crystal, space group, functional, remark, result
tetragonal Ba4BiSbO, I4mm, r²SCAN+rVV10, -, mean Bader charge on barium atoms 1.31 e; mean Bader charge on bismuth atoms -1.88 e; mean Bader charge on antimony atoms -1.88 e; mean Bader charge on oxygen atoms -1.47 e
tetragonal PtGaTaO6, P42nm, DFT-r2SCAN, -, closest Ga–O contact distance 1.96 Å; closest Ta–O contact distance 1.97 Å; closest Pt–O contact distance 2.00 Å
Ba2AsF7, C2/c, DFT-r2SCAN, -, electron occupation of the 2p subshell per fluorine atom 5.7; occupied F 2p band center relative to the valence band maximum -2.66 eV
monoclinic C12H14CoLiN10O2, C2/c, r²SCAN+rVV10, -, closest O–H contact distance 0.98 Å; closest N–H contact distance 1.02 Å; closest C–H contact distance 1.07 Å; closest C–N contact distance 1.16 Å; closest Co–C contact distance 1.87 Å; closest Li–O contact distance 1.95 Å
monoclinic TaVSb4, Cm, DFT-r2SCAN, -, max. atomic-sphere spin moment ms 0.47 μ_B
monoclinic Fe2InO4, Cm, r²SCAN+U, -, splitting between the top valence band and the next same-spin band 0.12 eV
hexagonal Hf3Zr3MnTe2, P-62m, DFT-r2SCAN, -, closest Zr–Mn contact distance 2.63 Å; closest Hf–Te contact distance 2.99 Å
orthorhombic YAgSeS, Cmm2, DFT-r2SCAN, -, mean Bader charge on silver atoms 0.31 e; mean Bader charge on yttrium atoms 2.02 e; mean Bader charge on selenium atoms -1.11 e; mean Bader charge on sulfur atoms -1.22 e
hexagonal Fe4Ni3, P6/mmm, DFT-r2SCAN, -, average Bader volume of Fe 11.7 Å^3; average Bader volume of Ni 11.4 Å^3
tetragonal Cs2Mg2SbAs, P4mm, r²SCAN+rVV10, -, heat of formation -0.79 eV/atom
Fe8Co2Si, C2/m, DFT-r2SCAN, "metallic, and in good metals electrons carry most of the heat", K/μ 2.20; longitudinal sound velocity 6.10 km/s; transverse speed of sound 3.25 km/s; average sound velocity 3.63 km/s; Debye temperature θD 479 K; minimum lattice thermal conductivity 1.4 W m-1 K-1
tetragonal BaAg2SnGe, I4mm, DFT-r2SCAN, -, CIELAB lightness 72; redness (a*) 1; CIELAB yellow-blue coordinate b* -4; C*ab 4
monoclinic C10H14O2, P21/c, r²SCAN+rVV10 shifted to the HSE06 gap, -, refractive index nb at 589 nm 1.65; refractive index n at 10° from [100] (λ = 589 nm) 1.71; principal refractive index at 589 nm (axis inclined 21° to c) 1.85
Cs2CuAuH6, I4/mmm, DFT-r2SCAN, -, closest Cu–H contact distance 1.54 Å; closest Au–H contact distance 1.64 Å; closest Cs–H contact distance 3.18 Å
rhombohedral TlPaCl6, R-3, r²SCAN+rVV10, -, electron effective mass for density of states calculations 40 m_0; effective conduction band density of states (300 K) 6.4e+21 per cm³; energy separation between the two lowest conduction bands 0.25 eV; hole mass 3.5 m_0; hole DOS mass mdh 5.5 m_0; effective valence band density of states (300 K) 3.3e+20 per cm³
monoclinic Na2CeSbS4, P2/m, DFT-r2SCAN, -, average Bader volume of Na 9.6 Å^3; average Bader volume of Ce 20.2 Å^3; average Bader volume of Sb 20.6 Å^3; average Bader volume of S 32.8 Å^3
tetragonal Ca2SeF2, I4/mmm, DFT-r2SCAN, -, Vzz(Ca) 0.80 ×10²¹ V/m²; calcium electric field gradient (EFG) asymmetry parameter 0.00; magnitude of e²qQ/h at the Ca site 0.791 MHz; position of the highest-frequency peak in the calcium NQR spectrum 0.169 MHz; Vzz(Se) -0.74 ×10²¹ V/m²; selenium electric field gradient (EFG) asymmetry parameter 0.00
monoclinic CuNBr, P21/c, r²SCAN+rVV10, -, "effective mass of electrons in the layer plane 0.73 m_0; electron effective mass for density of states calculations 1.4 m_0; effective conduction band density of states (300 K) 4e+19 per cm³; energy separation between the two lowest conduction bands 0.40 eV; hole mass 3.2 m_0; in-plane hole effective mass m*h,∥ 2.1 m_0"
tetragonal TaVRu, P4/nmm, DFT-r2SCAN, -, dip position in the reflection spectrum 450 nm; R at the reflectance dip 58 %
tetragonal Mg14AgSn, P4/mmm, DFT-r2SCAN, -, heat of formation -0.03 eV/atom
tetragonal Sr2AgAu3Ga4, P-4m2, DFT-r2SCAN, "metallic, and in good metals electrons carry most of the heat", K/μ 2.89; longitudinal sound velocity 3.49 km/s; transverse speed of sound 1.70 km/s; average sound velocity 1.91 km/s; Debye temperature θD 205 K; minimum lattice thermal conductivity 0.50 W m-1 K-1
trigonal V3Si2O5(OH)4, P31m, DFT-HSE06, -, calculated band gap 1.82 eV
tetragonal FeWO4Cl, P4/nmm, r²SCAN+U+rVV10, -, heat of formation -1.81 eV/atom
orthorhombic CaMg7Ag5, Imm2, DFT-r2SCAN, -, ε2^inter(3 eV) 4.9; ε2^inter(5 eV) 2.7